Q: What does DFT-r2SCAN give for Cu3ZnAsO8 [R3m]?
A: The volume is 10.7 Å^3/atom.

Q: What does DFT-r2SCAN give for LaRh6In4 [P-6m2]?
A: The volume is 18.6 Å^3/atom.

Task: estimate the rev-vdW-DF2 result for Na2ZrS3 [C2/m].
Answer: volume 21.0 Å^3/atom

Task: estimate the DFT-r2SCAN result for ScLi2RbSb2 [P-3m1, trigonal].
Answer: volume 27.1 Å^3/atom